First-principles data

According to HSE06 ΔSCF on r2SCAN+rVV10 geometries, a surface O atom (bonded to 2 Zr, and to Si of the adsorbate; level with the adsorbate-free surface's top heavy atom) beside intact adsorbed trisilylamine on bare monoclinic ZrO2(-111) (coverage 0.75 per nm²) (remark: its lab check passed, but had no case like this; at best metastable, as a reacted form is lower) has an E_B(O 1s) (adsorbate-free surface E_vac = 0, calibrated to one experimental line) of 535.13 eV and a ΔBE(O 1s) vs. the substrate peak of -0.05 eV. At the HSE06 level, interstitial O near the interface of amorphous Al2O3 on amorphous In3GaZn2O8 (2.8 Å into the amorphous In3GaZn2O8 from interface 1, bonded to 1 In + 1 O + 1 Zn at charge +2, bonded to 1 Al + 2 In + 1 Zn at charge -2) (remark: one site in one model; its depth differs with its charge) shows a net magnetic moment (spin only) in charge state -1 of 1 Bohr magnetons, a shortest interatomic distance from the O atom to a bonded neighbour, Al, charge state -1 of 1.972 Å, an intrinsic atomic orbital (IAO) partial charge of O in charge state -1 of -0.54 e and a Hirshfeld spin population of the most spin-polarized atom, O, charge state -1 of 0.83 Bohr magnetons. At the r2SCAN level, an O atom (bonded to 2 Ga and 1 Zn at 1.83 to 1.98 Å) in amorphous Ga-Zn oxide (Ga:Zn = 1:2) (defect-free, quenched sample 4) (remark: such values missed their lab check; a learned potential made the glass) shows a ¹⁷O NMR quadrupolar coupling parameter C_Q of 5.76 MHz and an electric field gradient asymmetry parameter of 0.21. At the r2SCAN+rVV10 on r2SCAN geometries level, an extra Mo atom in amorphous La2O3 (charge +1, mean over cells) (remark: not checked against measurements; a learned potential made the glass; a saddle is unconfirmed; a lower path may be missing) shows a migration barrier over 10 Å from the lowest-energy site of 3.00 eV. At the r2SCAN level, diffusion of the pair of substitutional S and a vacancy on Ni sites along the Σ5 (310)[001] symmetric tilt grain boundary in fluorite NiSi2 (remark: not checked against measurements; a path might leave an antisite behind; a lower path may exist) shows a ΔE_m ([001]) of 3.01 eV and a ΔE_m ([1-30]) of 3.03 eV. According to G0W0@ωB97X-D3(BJ)//ωB97X-D3(BJ), gaseous Te2 (name: ditellurium) (remark: not checked against measurements) has an IE of occupied level 7, numbered from the top with degenerate levels merged of 17.7 eV, an IE of occupied level 8, numbered from the top with degenerate levels merged of 20.3 eV and an IE of occupied level 9, numbered from the top with degenerate levels merged of 21.1 eV. At the r2SCAN level, a Ni interstitial defect in alpha-Al2O3 in R-3c, no. 167 (N↑ − N↓ equivalent to 2 μB at q = +2 and 1 μB at q = +1) (remark: from an extrapolated curve; such barriers missed their lab check, and real ones can be far lower) shows an electron capture barrier E_b (classical, CCD, initial charge state q = +2) of 0.67 eV. According to r2SCAN + T-matrix and Boltzmann transport, a substitutional Hf impurity at the Ga site in zinc-blende GaAs (neutral charge state, 1 unpaired electron, defect concentration 1 × 10²⁰ cm⁻³) (remark: this method missed its lab check; leaves out scattering by the defect's spin or reorientation; the force constants are rough; sensitive to a small gap between the defect's levels) has a 200 K lattice thermal conductivity of 29.0 W m-1 K-1, a 400 K lattice thermal conductivity of 17.1 W m-1 K-1 and a 600 K lattice thermal conductivity of 12.2 W m-1 K-1. At the r2SCAN level, a substitutional Si impurity at the Ga site adjacent to a substitutional Sc impurity at the Ga site in wurtzite GaN (in the q = +1 charge state) (remark: such values missed their lab check) shows an initial-state N 1s core-level shift ΔE_B with respect to the perfect crystal for the atom at 1.1 Å from the defect centre of 0.30 eV, an initial-state contribution to the N 1s XPS binding-energy shift from the pristine crystal, averaged over 2 atoms 2.4 Å from the defect centre of 0.78 eV, a N 1s binding energy shift from the defect-free crystal in the initial-state approximation, for one atom 2.6 Å from the defect centre (lower value of 2 site types at this distance) of -0.08 eV, a N 1s BE shift vs. defect-free bulk in the initial-state approximation (single atom 2.6 Å from the defect centre, higher-valued of 2 environments at this distance) of -0.01 eV, an initial-state N 1s core-level shift ΔE_B with respect to the perfect crystal for the atom at 3.2 Å from the defect centre of 0.71 eV and a N 1s binding energy shift from the defect-free crystal in the initial-state approximation, for one atom 3.5 Å from the defect centre (lower value of 2 site types at this distance) of -0.14 eV. At the r2SCAN level, Li diffusing by the vacancy mechanism in IrO2 in P42/mnm, no. 136 (substitutional on the Ir site, paired with V_Ir) (remark: not checked against measurements; a structure wasn't relaxed in its final electronic state) shows a solute–vacancy binding energy (positive = attractive) of 0.03 eV. According to r2SCAN on HSE06 geometries, a substitutional F impurity at the O site adjacent to a substitutional Al impurity at the Hf site in HfZrO4 in Pc, no. 7 (polar orthorhombic phase, Hf and Zr in alternate (001) planes, charge +1, spin 1/2, on the O site with 2 Hf and 1 Zr at a mean 2.11 Å, about C1 symmetry, nucleus: Al with 5 O at 1.84 to 1.96 Å, part of the defect, 1.96 Å from the atom with the most spin) (remark: a lower, rearranged state exists; the sign means little, as η is near 1) has an aluminum-27 nuclear quadrupole coupling eQV_zz/h of 3.90 MHz. According to r2SCAN, Te-substituted AlP (F-43m, 1.56% Te occupancy on the P site, 3.8×10²⁰ cm⁻³) (without spin-orbit coupling, periodic arrangement of neutral dopant atoms, undoped bulk r2SCAN cell dimensions) (remark: the same calculation in HSE06 missed its lab check) has an electron optical mass (pristine host, rigid-band model, same carrier concentration) of 0.387 m0 and an unscreened Drude plasma frequency of the pure host with equivalent rigid-band electron doping of 1.16 eV.